DFT (r2SCAN) predicts that Rb4AgF5 (space group I4) has an average Bader volume of Rb of 25.4 Å3, an average Bader volume of Ag of 22.2 Å3 and an average Bader volume of F of 16.7 Å3.
DFT (r2SCAN) gives Rb3CdPu2O9 (space group Cm) a separation of the two highest valence bands in the VBM spin channel of 0.68 eV.
DFT (r2SCAN) gives Ni5Rh4Ir (space group C2/m) a volume scaling exponent of the magnetic moment of 2.03 and a bulk modulus −V(∂P/∂V) of 238 GPa.
r2SCAN+rVV10 predicts that C16H10 (space group P21/c) has a me* of 1.40 m0.